Simulation summary

rev-vdW-DF2//r²SCAN+rVV10 run on Si0.5Ge0.5(100)-(2×1) slab whose dimer atoms each carry one H, reaction Si-H* + SiCl4 → Si-SiCl3* + HCl (ligand exchange on a hydrogen-ended surface), surface supercell of 1.22 nm² (remark: not checked against measurements; one random arrangement of the alloy) finished: binding energy before reaction (negative if bound) = -0.30 eV, energy of the separated products relative to the separated reactants = 0.35 eV, product-complex energy relative to the separated reactants (products adsorbed, not yet desorbed) = 0.18 eV, desorption energy of the gaseous product = 0.18 eV